1. α-cristobalite SiO2(101) with 2.4 OSiMe3 and 2.4 OH per nm², F atom (bonded to Ta; accepting an H bond from O; one of 4 alike) of intact adsorbed TaF5, coverage 0.61 per nm²: PBEsol ΔSCF on r2SCAN+rVV10 geometries (remark: not checked against measurements; one of several forms of this termination) core-level F 1s binding-energy shift (relative to F bonded to Ta in gaseous TaF5, a mean over 5 such atoms) -2.51 eV
2. clean monoclinic HfO2(001) surface, Cl atom (bonded to Zr, and to 2 Hf of the surface) of intact adsorbed ZrCl4, coverage 0.95 per nm²: r2SCAN ΔSCF on r2SCAN+rVV10 geometries (remark: its lab check passed, but had no case like this; the surface is metastable, as it has a lower form; partly dissociated, with a bond stretched by over 18%; a bond of the surface opens) core-level Cl 2p3/2 binding energy (from the vacuum level of the adsorbate-free surface, calibrated to one measured line) 205.03 eV